DFT results

Q: What does PBEsol give for Ga2Rh3V (space group #123)?
A: The C33 is 300.5 GPa, the C44 is 120.5 GPa, the ν (Hill average) is 0.311, the longitudinal sound velocity vl (polycrystalline) is 5.905 km s⁻¹, the shear sound speed (polycrystalline) is 3.092 km s⁻¹ and the elastic Debye temperature θD is 434.2 K.